Q: What does r2SCAN+rVV10 give for lanthanum substituting for barium (La_Ba) (6-fold site) in rhombohedral barium chromate(V) (Ba3Cr2O8) (space group R-3m, #166) (1 out of 6) (remark: doubtful: the cells may differ in a second way, such as a distortion that only some of them made, so their differences needn't come from the stated change)?
A: The mean density of states in a window of roughly ±0.4 eV centred on EF is 0.305 states/eV per atom.

Task: estimate the hybrid DFT (HSE06) result for a neutral tantalum-site vacancy (V_Ta) (3-fold site) in hexagonal Ta4B3Sn (space group P6_3/mmc, #194) (48-site supercell).
Answer: mean density of states in a window of roughly ±0.4 eV centred on EF 0.202 states/eV per atom

Task: estimate the hybrid DFT (HSE06) result for monoclinic AgIBr2(100) surface (space group C2/m, #12) (film thickness 7.4 Å).
Answer: calculated band gap 1.81 eV

Task: estimate the TM result for bismuth substituting for germanium (Bi_Ge) (site 4 of 5) in triclinic SnGe5SeTe5 (space group P1, #1) (1 out of 10).
Answer: calculated widest gap in the density of states around EF 0.316 eV and calculated highest occupied to lowest unoccupied eigenvalue gap 0.000 eV

Task: estimate the DFT (r2SCAN) result for cadmium substituting for gallium (Cd_Ga) in a sheet of GaSF (1 out of 12).
Answer: total magnetic moment per cell 1 μB and maximum spin magnetic moment on a single atom 0.228 μB

Q: What does hybrid DFT (HSE06) give for hexagonal Mg3Y3CuSi2 (magnesium yttrium copper silicide) (space group P-62m, #189)?
A: The calculated band gap is 0.00 eV.

Q: What does SCAN give for Cs3RbPd2H8 (space group P-4)?
A: The electron effective mass is 1.09 mₑ.

Q: What does hybrid DFT (HSE06) give for Co substituting for Rh in RhPtGe (space group F-43m) (1 in 8)?
A: The mean density of states in a window of roughly ±0.4 eV centred on EF is 0.298 states/eV per atom.